{"compound": "CaAl₂O₄", "space_group": "P2₁, monoclinic", "system": "wavelength: 193, thickness: 2000, diameter: 50, bias: 3, gap: HSE06, bands: semilocal", "method": "HSE06, without spin-orbit coupling", "calculated band gap energy Eg of the photodiode material [eV]": 6.01}
{"compound": "NaLi₂La₇Fe₂O₁₆", "space_group": "Cm, monoclinic", "method": "r2SCAN", "max. atomic moment [μ_B]": 2.95, "magnetization [T]": 0.00, "FM stabilisation energy against the most favourable competing order [meV per magnetic atom]": -10}
{"compound": "In4Sb2S9", "space_group": "P-3c1", "method": "r2SCAN", "net magnetization [Bohr magnetons per atom]": 0.0}
{"compound": "MnP-type WP", "method": "the bands' velocities (r2SCAN, with PBEsol's spin-orbit correction)", "Drude plasma frequency calculated with r2SCAN [eV]": 3.55}